First-principles data

Au2S3I (R-3m) | SevenNet-l3i5 (machine-learned potential) | B_0: 37 GPa